{"formula": "ferroelectric orthorhombic hafnium(IV) oxide", "case": "Se at the O position, lattice site of multiplicity 4 and Wyckoff letter a, bonded to 3 Hf and 1 O, bond lengths averaging 2.21 Å", "xc": "hybrid DFT (HSE06)", "remark": "this charge state isn't settled", "dNN(Se–O) at q = +4 [Å]": 1.77, "Se displacement from the ideal lattice site, charge state +4 [Å]": 1.29, "dNN(Se–O) at q = +2 [Å]": 1.86, "Se displacement from the ideal lattice site, charge state +2 [Å]": 0.17, "dNN(Se–Hf) at q = 0 [Å]": 2.39, "Se displacement from the ideal lattice site, charge state 0 [Å]": 0.46}
{"formula": "the gas-phase dissociation SnMe3(OH) → SnMe3 + OH", "xc": "ωB97M-V//ωB97X-D3(BJ)", "remark": "not checked against measurements", "dissociation energy at 0 K [eV]": 4.08}
{"formula": "bare (100) face of TiN vs. amorphous SiO₂ with 4.1 OH per nm²", "case": "initial uptake of WF6 after the inhibitor (dimethylamino)trimethylsilane (100 Pa; a full layer wherever it stays), at 10 Pa precursor", "xc": "transition-state theory on optB88-vdW//r2SCAN+rVV10 (no better than guessing on published processes)", "remark": "r2SCAN+rVV10 missed its lab check on sticking probabilities; first steps on ideal surfaces, not a film's selectivity; one patch of a glass that a learned potential made; the limits are for a further step that takes 1 s or no time; the slab has a lower form; this approach missed its lab check on selectivity", "lower bound on log10 of the TiN(100):SiO₂ uptake-rate ratio at 250 °C": 11.3, "upper limit of the common logarithm of the ratio of the uptake rate on the (100) surface of TiN to that on SiO₂ at 250 °C": 17.0}
{"formula": "SO₂/TiN(100) adsorption system with a bare substrate", "case": "non-dissociative adsorption, θ = 0.86 nm⁻²", "xc": "rev-vdW-DF2", "shortest bond length between an O atom of the adsorbate and an Ti atom of the surface [Å]": 2.04}
{"formula": "gaseous AlI2", "case": "name: aluminium diiodide", "xc": "ωB97M-V without VV10//ωB97X-D3(BJ)", "magnitude of the dipole moment [D]": 1.27}
{"formula": "amorphous InGaZnO4 of low density (5.24 g/cm³)", "case": "In atom (bonded to 5 O; 2.82 Å from the defect) at interstitial H (charge -1; as H on metal; nearest metals Zn at 1.8 Å, In at 1.9 Å, Zn at 2.7 Å, Ga at 2.7 Å and In at 2.8 Å)", "xc": "HSE06 on r2SCAN geometries", "remark": "such values missed their lab check, which had only other elements; a learned potential made the glass; usually not the lowest form at this charge; includes a lasting rearrangement of the glass", "C_Q(¹¹⁵In) [MHz]": 307}
{"formula": "clean a-Al₂O₃ slab", "case": "surface O atom (bonded to 2 Al; 3.7 Å below the adsorbate-free surface's top heavy atom) beside reacted HF (split into F (on Al) and H (on O)), areal coverage of 0.90 per square nanometer", "xc": "PBEsol ΔSCF on r2SCAN+rVV10 geometries", "remark": "its lab check passed, but had no case like this; one small patch, and a learned potential made the glass; other products may be lower", "O 1s XPS binding energy referred to the vacuum level of the surface before adsorption and calibrated to a single measured peak [eV]": 535.64, "binding energy offset of the oxygen 1s photoemission peak from the substrate's own peak [eV]": -1.25}
{"formula": "[TeCl₂(OH)₂(H₂O)] in aqueous solution", "case": "singlet complex with a distorted square-pyramidal structure", "xc": "ωB97M-V/SMD//B3LYP-D4 with no outer waters", "IAO partial charge of Te [e]": 1.91, "mean partial charge per chlorine ligand in the intrinsic atomic orbital basis [e]": -0.55, "⟨q_IAO⟩ of the OH ligands [e]": -0.45, "q_IAO(H2O ligand) [e]": 0.08, "highest IAO charge on any H atom [e]": 0.427}
{"formula": "Ta₄N₅", "sg": "I4/m", "case": "Cu interstitial", "xc": "DFT (r2SCAN)", "Bader charge on Cu [e]": 0.71, "atomic magnetic moment of copper [Bohr magnetons]": 0.0, "relaxation volume [Å^3]": 4.8, "shortest Cu-N interatomic distance [Å]": 2.12}
{"formula": "Li₅Tl₂", "sg": "R3̄m", "case": "structure optimized with r2SCAN", "xc": "LAK + Boltzmann transport with a constant mean free path", "remark": "not checked against measurements", "transverse ordinary magnetoresistance Δρ/ρ0 (three-axis mean, B × mean free path = 100 T·nm) [%]": 1.3, "transverse ordinary magnetoresistance Δρ/ρ0 (three-axis mean, B × mean free path = 1000 T·nm) [%]": 39, "longitudinal orbital magnetoresistance Δρ/ρ at Bℓ = 100 T nm, averaged over three axes [%]": 0.52, "longitudinal orbital magnetoresistance Δρ/ρ at Bℓ = 1000 T nm, averaged over three axes [%]": 16}
{"formula": "Σ89 (850)[001] symmetric tilt grain boundary in fcc Al", "xc": "DFT (PBEsol)", "remark": "not checked against measurements", "work of separation of the interface [J m-2]": 1.86}
{"formula": "4H-SiC", "sg": "P63mc", "case": "Ni on Si's site, 4H polytype, charge +1, spin 1/2, on the hexagonal site of Si, about Cs symmetry, nucleus: Ni with 4 C at 1.92 to 1.94 Å, part of the defect and with the most spin", "xc": "PBEsol on HSE06 geometries", "remark": "transition-metal guests' couplings missed their lab check; the orbital term is left out, and may be large", "⁶¹Ni anisotropic hyperfine coupling (A∥ − A_iso)/2 [MHz]": -41.5}
{"formula": "Lu adatom on Al-terminated L12 Al3Lu(110)", "case": "non-reconstructed surface, lowest-γ termination", "xc": "RPBE + transition-state theory with r2SCAN vibrations", "remark": "the same calculation in r2SCAN missed its lab check on pure metals' adatoms; its lowest form is Lu on Al's site plus Al adatom; a lower path may exist; this ideal face wouldn't be stable in equilibrium", "lg D_defect (D in cm²/s, 300 °C, along [001])": -9.5, "log10(δD_s / cm³ s⁻¹) at 100 °C along [001], stoichiometric crystal": -29.5, "log10(δD_s / cm³ s⁻¹) at 300 °C along [001], stoichiometric crystal": -22.0, "log10(δD_s / cm³ s⁻¹) at 400 °C along [001], stoichiometric crystal": -20.0}
{"formula": "gas-phase dissociation InMe2(O2CH)⁺ → InMe2 + O2CH⁺ (rearranged)", "xc": "ωB97M-V//ωB97X-D3(BJ)", "remark": "not checked against measurements", "dissociation energy at 0 K [eV]": 3.31}
{"formula": "non-crystalline In-Zn oxide of metal composition In:Zn = 5:1", "case": "In atom (bonded to 5 O; 3.59 Å from the defect) at an O vacancy holding one H (charge +1; as H on metal; the missing O was bonded to 1 In and 2 Zn; nearest metals In at 1.8 Å, Zn at 2.1 Å, Zn at 2.7 Å, In at 3.6 Å and In at 3.6 Å)", "xc": "DFT (r2SCAN)", "remark": "not checked against measurements; a learned potential made the glass; without the cell's charged background, about 0.2 eV higher per unit of positive charge; with the core hole its sign may differ", "ΔEB(In 1s, initial state) with respect to the pristine-film In average [eV]": -0.14, "defect-induced initial-state shift in the In 1s binding energy of the same atom [eV]": 0.07}
{"formula": "gaseous AlCl(NMe2)", "case": "name: chloro(dimethylamido)aluminium", "xc": "ωB97X-D3(BJ)", "distance between Al and Cl [Å]": 2.118, "distance between Al and N [Å]": 1.774, "angle subtended at Al by Cl and N [°]": 117}
{"formula": "electron-induced dipolar dissociation of gaseous Pd(OH)₂ into Pd(OH)⁺ and OH⁻", "xc": "r2SCAN-D4//ωB97X-D3(BJ)", "remark": "not checked against measurements", "0 K thermochemical threshold energy [eV]": 10.01}
{"formula": "amorphous oxide with a metal composition of In:Ga:Zn = 2:1:1", "case": "Ga atom (bonded to 4 O; 2.34 Å from the defect) at interstitial H (charge -1; as a hydroxyl; nearest metals Ga at 2.3 Å, Ga at 2.4 Å, Zn at 2.6 Å, Zn at 2.6 Å and Zn at 2.6 Å)", "xc": "DFT (r2SCAN)", "remark": "not checked against measurements; a learned potential made the glass; it may ionize in a larger cell; metals trap two of the electrons, and in HSE06 such forms are almost never as stable as charge +1; without the cell's charged background, about 0.2 eV higher per unit of positive charge; with the core hole its sign may differ", "ΔEB(Ga 1s, initial state) with respect to the pristine-film Ga average [eV]": 0.22, "defect-induced initial-state shift in the Ga 1s binding energy of the same atom [eV]": -0.01}
{"formula": "clean (111) facet of Cu", "case": "reaction [C6H5S]* + RuO4 → [C6H5S]ORuO3* at a full inhibitor layer of benzenethiol (bound by PhSH → C6H5S* + ½ H2; 5.4 per nm²), less one molecule per cell,, cell footprint 1.48 nm²", "xc": "r2SCAN+rVV10", "reacting S···O separation at the transition state [Å]": 2.23, "reacting Ru···O separation at the transition state [Å]": 1.82}
{"formula": "an adlayer of CH3O on Mo/Si-terminated tetragonal MoSi2(110)", "case": "1.25 nm² cell", "xc": "r2SCAN+rVV10//rev-vdW-DF2", "remark": "not checked against measurements; the surface itself rearranges; may be far too high, as forms that rebuild the surface were set aside", "adsorbate formation energy, averaged over all adsorbates at 12.0/nm², with respect to CH₄(g), H₂O(g) and H₂(g) [eV]": 1.00}
{"formula": "amorphous SiO₂ (OH/Si = 1/6, modeled as Si₃₆O₇₅H₆)", "case": "reaction Si-OH + HF → Si-F + H2O of one molecule with one Si-OH bond, attack at Si in 4-fold O coordination, leaving O attached to 1 H and 1 Si with a bond angle of 118°, at one 1.62 Å bond selected for a low-energy TS", "xc": "transition-state theory on r2SCAN+rVV10", "remark": "not checked against measurements; the glass is a bond-switching model; may be several orders of magnitude too high; the highest of 2 saddles; no tunnelling or back reaction", "decadic logarithm of the rate coefficient in s⁻¹ for a molecule in the site neighbouring the bond at 25 °C": -2.4, "lg r at 25 °C (reaction frequency r per bond in s⁻¹, gas uptake equilibrated at 1 bar)": -2.4}
{"formula": "CH₃CHO* dissociation to CH₃CO* + H* over the Ru/Si-terminated CsCl-type RuSi(110) slab", "xc": "harmonic transition-state theory on r2SCAN+rVV10//rev-vdW-DF2", "remark": "the same calculation in rev-vdW-DF2 missed its lab check on barriers", "log10 of the forward rate coefficient in s⁻¹ at 200 °C": 11.3, "log10 of the forward rate coefficient in s⁻¹ at 300 °C": 11.7, "log10 of the forward rate coefficient in s⁻¹ at 400 °C": 12.0, "base-10 logarithm of the per-site reverse rate constant in s⁻¹ at 300 °C and unit coverages": 7.9, "common logarithm of the reaction probability per molecule striking the surface from the gas at 300 °C": -0.2}
{"formula": "the reaction CH3OH* → CH2OH* + H* on Mo(110) precovered with 2.3 (Cp) per nm²", "case": "1.75 nm² cell", "xc": "harmonic transition-state theory on RPBE//rev-vdW-DF2", "base-10 logarithm of the per-site reverse rate constant in s⁻¹ at 300 °C and unit coverages": 3.4}
{"formula": "elemental rhodium", "sg": "Fm3̄m", "case": "Cl interstitial, lowest-energy site, Cl coordinated by 6 Rh", "xc": "DFT (r2SCAN)", "remark": "rough, from a coarse k-mesh", "relaxation volume [Å^3]": 20.7}
{"formula": "W on Ga's site with added F near the interface of amorphous Al2O3 on amorphous InGaZnO4", "case": "0.5 Å into the amorphous InGaZnO4 from interface 1", "xc": "HISS", "remark": "one site in one model; the glass itself may hold the carrier; includes a wider rearrangement of the stack; the same calculation in HSE06 missed its lab check", "(+2/+1) charge transition level above the VBM of amorphous InGaZnO₄ [eV]": 3.48}
{"formula": "isolated H⁰–Ga⁰ atom pair", "case": "lowest-energy state found, with respect to the isolated atoms", "xc": "scalar-relativistic ωB97M-V", "remark": "not checked against measurements", "interatomic potential at 0.05 Å [eV]": 6095.4, "interatomic potential at 0.07 Å [eV]": 3831.3, "interatomic potential at 0.1 Å [eV]": 2254.3, "interatomic potential at 0.125 Å [eV]": 1580.9, "interatomic potential at 0.15 Å [eV]": 1160.1, "interatomic potential at 0.2 Å [eV]": 672.8}
{"formula": "zinc blende boron monophosphide", "sg": "F4̄3m", "case": "H interstitial, q = -1", "xc": "r2SCAN + T-matrix", "remark": "not checked against measurements", "phonon frequency at the scattering resonance [THz]": 6.3}
{"formula": "non-crystalline In-Zn oxide of metal composition In:Zn = 1:3", "case": "In atom (neighbours O at 2.03, 2.08, 2.09 and 2.11 Å; nearest metal Zn at 2.98 Å; 2.65 Å from the defect) at interstitial H (charge 0; as H on metal; nearest metals Zn at 1.7 Å, Zn at 1.9 Å, In at 2.1 Å, In at 2.7 Å and Zn at 3.1 Å)", "xc": "DFT (r2SCAN)", "remark": "a learned potential made the glass; the structure isn't a minimum in HSE06; this form is never the stable one in HSE06", "local s spin magnetization inside the PAW sphere [electrons]": -0.002, "l = 1 projected spin population in the atom's PAW augmentation sphere [electrons]": -0.002, "l = 2 spin population in the atom's PAW augmentation sphere [electrons]": 0.000}
{"formula": "reaction IrCp(CO)2* → IrCp(CO)* + CO* on Ir(211)", "xc": "r2SCAN+rVV10//rev-vdW-DF2", "remark": "the same calculation in rev-vdW-DF2 missed its lab check; it probably has a faster way to split", "ETS − E(gas-phase reactant) [eV]": -5.45}
{"formula": "gas-phase dissociative ionization e⁻ + ZrCl4(NCMe) → ZrCl3(NCMe)⁺ + Cl + 2 e⁻", "case": "NCMe: acetonitrile", "xc": "ωB97M-V//ωB97X-D3(BJ)", "remark": "not checked against measurements", "0 K thermochemical threshold energy [eV]": 10.56}
{"formula": "ZnSe", "sg": "F-43m", "case": "extrinsic stacking fault on (111), repeated every 52 Å", "xc": "DFT (r2SCAN)", "remark": "not checked against measurements; a shift away from the gap comes only from the repetition", "theoretical bandgap narrowing [eV]": -0.004, "valence band maximum relative to that of the perfect crystal [eV]": 0.005, "conduction band offset relative to the perfect crystal (positive upward) [eV]": 0.009}
{"formula": "the reaction NiCl2* + SiH3* → NiCl* + SiH3Cl* on Ni-terminated δ-Ni2Si(100) (axes b < a < c)", "xc": "r2SCAN+rVV10//rev-vdW-DF2", "remark": "the same calculation in rev-vdW-DF2 missed its lab check; further bonds break past the saddle", "activation energy relative to the separately adsorbed reactants [eV]": 1.25}